Computed values

scalar-relativistic CCSD(T) gives a two-atom system of uncharged Ni and Sr in free space (head-on approach along the lowest potential curve found, at the stated c.m. energy) (remark: not checked against measurements) a r$_{min}$ at 1000 eV of 0.593 angstrom and a r$_{min}$ at 3000 eV of 0.4123 angstrom. scalar-relativistic PBE0 predicts that an isolated pair of neutral Cd and Hf atoms (lowest electronic state found, head-on collision, by centre-of-mass energy) (remark: not checked against measurements) has a r$_{min}$ at 300 eV of 0.962 angstrom, a r$_{min}$ at 1000 eV of 0.727 angstrom and a r$_{min}$ at 3000 eV of 0.535 angstrom. scalar-relativistic PBE0 gives a two-atom system of uncharged Na and Rb in free space (head-on approach along the lowest potential curve found, at the stated c.m. energy) (remark: not checked against measurements) a r$_{min}$ at 1 eV of 2.297 angstrom, a r$_{min}$ at 3 eV of 1.963 angstrom, a r$_{min}$ at 10 eV of 1.602 angstrom, a r$_{min}$ at 30 eV of 1.286 angstrom, a r$_{min}$ at 100 eV of 0.942 angstrom and a r$_{min}$ at 300 eV of 0.697 angstrom. scalar-relativistic r2SCAN predicts that a two-atom system of uncharged Rb and Ir in free space (head-on approach along the lowest potential curve found, at the stated c.m. energy) (remark: not checked against measurements) has a r$_{min}$ at 300 eV of 0.944 angstrom, a r$_{min}$ at 1000 eV of 0.702 angstrom and a r$_{min}$ at 3000 eV of 0.516 angstrom. scalar-relativistic CCSD(T) gives an isolated pair of neutral Y and Re atoms (lowest electronic state found, head-on collision, by centre-of-mass energy) (remark: not checked against measurements; lacks spin-orbit coupling, which matters here; less sure, as one determinant describes the pair poorly) a r$_{min}$ at 1 eV of 1.870 angstrom. scalar-relativistic Hartree-Fock gives a two-atom system of uncharged Ne and As in free space (head-on approach along the lowest potential curve found, at the stated c.m. energy) (remark: not checked against measurements) a r$_{min}$ at 1 eV of 2.277 angstrom, a r$_{min}$ at 3 eV of 1.895 angstrom, a r$_{min}$ at 10 eV of 1.405 angstrom, a r$_{min}$ at 30 eV of 1.120 angstrom, a r$_{min}$ at 100 eV of 0.871 angstrom and a r$_{min}$ at 300 eV of 0.656 angstrom. scalar-relativistic ωB97M-V gives an isolated pair of neutral Cd atoms (lowest electronic state found, head-on collision, by centre-of-mass energy) (remark: not checked against measurements) a r$_{min}$ at 1 eV of 2.419 angstrom, a r$_{min}$ at 3 eV of 2.123 angstrom, a r$_{min}$ at 10 eV of 1.806 angstrom, a r$_{min}$ at 30 eV of 1.530 angstrom, a r$_{min}$ at 100 eV of 1.238 angstrom and a r$_{min}$ at 300 eV of 0.971 angstrom. scalar-relativistic MP2 gives a two-atom system of uncharged Ar and Fe in free space (head-on approach along the lowest potential curve found, at the stated c.m. energy) (remark: not checked against measurements) a r$_{min}$ at 3 eV of 1.824 angstrom, a r$_{min}$ at 30 eV of 1.192 angstrom, a r$_{min}$ at 100 eV of 0.902 angstrom, a r$_{min}$ at 300 eV of 0.693 angstrom, a r$_{min}$ at 1000 eV of 0.4835 angstrom and a r$_{min}$ at 3000 eV of 0.3241 angstrom.